DFT results

According to DFT-r2SCAN, an O atom (bonded to 2 In and 1 Ga; 3.19 Å from the defect) at an O vacancy holding two H (charge 0; as two H on metals; the missing O was bonded to 2 In and 2 Zn; nearest metals Zn at 2.1 Å, In at 2.2 Å, Zn at 2.6 Å, In at 3.2 Å and Ga at 3.4 Å) in low-density non-crystalline InGaZnO4 (mass density 5.24 g/cm³) (remark: not checked against measurements; a learned potential made the glass; includes a lasting rearrangement of the glass; with the core hole its sign may differ) has an O 1s XPS binding energy shift (initial-state approximation) referenced to the mean of all O sites in the defect-free film of 0.02 eV and an initial-state ΔBE(O 1s) vs. the same atom without the defect of -0.01 eV.